Simulation summary

Crystal	Case	Method	Remark	log10 of net reaction events per site per second at 250 °C, disregarding competing reactions	log10 of net reaction events per site per second at 400 °C, disregarding competing reactions	log10 of net reaction events per site per second at 550 °C, disregarding competing reactions
OH-terminated amorphous SiO₂ (4.1 OH nm⁻²)	reaction MoF6 → MoF5* + F* at a full inhibitor layer of butylphosphonic acid (bound by BuPO3H2 + OH* → PC4H10O3* + H2O; 3.4 per nm²), less one molecule per cell,, lateral cell area 1.45 nm², under 10 Pa of gas	transition-state theory on optB88-vdW//r2SCAN+rVV10	not checked against measurements; an unconfirmed saddle; one patch of a glass that a learned potential made; the product can fall back, so it assumes a further step that takes 1 s; the slab has a lower form; with estimated vibrations	-11.4	-12.0	-12.4